DFT results

Calculations on ordered In0.5GaAl0.5O3 in R3, No. 146 with MACE-MPA-0 (machine-learned potential) yield an isotropic shear modulus μ (Hill approximation) of 82.63 GPa, a VRH Young's modulus of 215.9 GPa, an elastic stiffness c11 of 331.9 GPa, an elastic stiffness c12 of 152.4 GPa, an elastic stiffness c13 of 108.3 GPa and an elastic stiffness c33 of 285.4 GPa.

Calculations on cubic InN with PBEsol+D3 (remark: doubtful) yield an isotropic shear modulus μ (Hill approximation) of 44.25 GPa, a VRH Young's modulus of 119.1 GPa, an elastic stiffness c11 of 159.7 GPa, an elastic stiffness c12 of 112.9 GPa, an elastic stiffness c44 of 67.64 GPa and a polycrystalline Poisson's ratio ν (Hill average) of 0.345.

With PET-MAD-S 1.6 (machine-learned potential), we obtain for Na3LiAgCl3Br2 in Imm2 an isotropic shear modulus μ (Hill approximation) of 14.48 GPa, a VRH Young's modulus of 37.42 GPa, a largest normal-mode wavenumber at the simulation cell's Brillouin-zone center of 250.7 cm-1, an E_mix (ref. Na4AgCl3Br2 and Li4AgCl3Br2, both Immm) of 6.783 meV per atom, a polycrystalline Poisson's ratio ν (Hill average) of 0.292 and a longitudinal acoustic velocity (polycrystalline average) of 3.853 km s⁻¹.

With PET-OMat-S (machine-learned potential), we obtain for Si3Ge2C3 in Fmm2 an isotropic shear modulus μ (Hill approximation) of 113.8 GPa, a VRH Young's modulus of 271.6 GPa and an E_mix (ref. Si3Ge and GeC3, both P-4m2) of -144.1 meV per atom.

Calculations on CrSnO4 in Cmmm, No. 65 with PBEsol yield an isotropic shear modulus μ (Hill approximation) of 95.56 GPa, a VRH Young's modulus of 249.2 GPa and a maximum local spin moment of 2.046 μ_B.

With PBE+D3, we obtain for GaH3 in Fd-3m, No. 227 an isotropic shear modulus μ (Hill approximation) of 29.30 GPa, a VRH Young's modulus of 67.75 GPa, an elastic stiffness c11 of 64.89 GPa, an elastic stiffness c12 of 16.85 GPa and an elastic stiffness c44 of 33.45 GPa.

Calculations on ordered MoSe0.5Te1.5 in P21/m, No. 11 with rev-vdW-DF2 yield an isotropic shear modulus μ (Hill approximation) of 30.64 GPa and a VRH Young's modulus of 73.63 GPa.

Calculations on Zr3SnO8 in R-3, No. 148 with rigid-ion Morse (force field) yield an isotropic shear modulus μ (Hill approximation) of 141.9 GPa, a VRH Young's modulus of 362.4 GPa, a polycrystalline Poisson's ratio ν (Hill average) of 0.277, a longitudinal acoustic velocity (polycrystalline average) of 8.576 km s⁻¹, a polycrystalline shear wave velocity of 4.766 km s⁻¹ and a Debye temperature from elastic constants of 699.6 K.

Calculations on ordered Na0.75Li0.25NbO3 in R3, No. 146 with SevenNet-l3i5 (machine-learned potential) yield an isotropic shear modulus μ (Hill approximation) of 34.10 GPa, a VRH Young's modulus of 89.00 GPa, a largest normal-mode wavenumber at the simulation cell's Brillouin-zone center of 761.9 cm-1, an E_mix (ref. LiNbO3 and NaNbO3, both R-3) of 4.744 meV per atom, a polycrystalline Poisson's ratio ν (Hill average) of 0.305 and a longitudinal acoustic velocity (polycrystalline average) of 5.459 km s⁻¹.

Calculations on YAl5N6 in C2/m with PBE yield an isotropic shear modulus μ (Hill approximation) of 144.7 GPa, a VRH Young's modulus of 354.8 GPa, a polycrystalline Poisson's ratio ν (Hill average) of 0.226, a longitudinal acoustic velocity (polycrystalline average) of 9.589 km s⁻¹, a polycrystalline shear wave velocity of 5.703 km s⁻¹ and a Debye temperature from elastic constants of 885.2 K.

With Stillinger-Weber (force field), we obtain for ordered CdS0.6Se0.2Te0.2 in R3m, No. 160 an isotropic shear modulus μ (Hill approximation) of 32.37 GPa, a VRH Young's modulus of 81.27 GPa, an elastic stiffness c11 of 99.91 GPa, an elastic stiffness c12 of 33.69 GPa, an elastic stiffness c13 of 31.11 GPa and an elastic stiffness c33 of 106.3 GPa.

Calculations on ordered Hf0.5Zr0.5GeO4 in C222, No. 21 with PBE yield an isotropic shear modulus μ (Hill approximation) of 56.22 GPa and a VRH Young's modulus of 151.7 GPa.

Calculations on CsCl-type LiMg with MEAM (force field) yield an isotropic shear modulus μ (Hill approximation) of 14.36 GPa, a VRH Young's modulus of 35.04 GPa, a polycrystalline Poisson's ratio ν (Hill average) of 0.220, a longitudinal acoustic velocity (polycrystalline average) of 5.524 km s⁻¹, a polycrystalline shear wave velocity of 3.308 km s⁻¹ and a Debye temperature from elastic constants of 403.0 K.

Calculations on Si3Ge3N8 in C2 with PET-OMat-S+D3(BJ) (machine-learned potential) yield an isotropic shear modulus μ (Hill approximation) of 126.9 GPa, a VRH Young's modulus of 320.2 GPa, a largest normal-mode wavenumber at the simulation cell's Brillouin-zone center of 914.7 cm-1, an E_mix (ref. Ge3N4 and Si3N4, both I-43d) of 1.499 meV per atom, a polycrystalline Poisson's ratio ν (Hill average) of 0.262 and an empirically estimated Vickers hardness of 19.16 GPa.

Calculations on InGa2AsP2 in P4mm, No. 99 with PET-OMAD-S (machine-learned potential) yield an isotropic shear modulus μ (Hill approximation) of 30.01 GPa, a VRH Young's modulus of 78.34 GPa, an elastic stiffness c11 of 134.2 GPa, an elastic stiffness c12 of 62.71 GPa, an elastic stiffness c13 of 31.59 GPa and an elastic stiffness c33 of 99.08 GPa.

With GFN1-xTB (tight binding), we obtain for In6AlGaN8 in Cm an isotropic shear modulus μ (Hill approximation) of 32.71 GPa, a VRH Young's modulus of 86.52 GPa, a largest normal-mode wavenumber at the simulation cell's Brillouin-zone center of 471.1 cm-1, an E_mix (ref. In3GaN4 and In3AlN4, both Cm) of -5.434 meV per atom, a polycrystalline Poisson's ratio ν (Hill average) of 0.323 and an empirically estimated Vickers hardness of 4.939 GPa.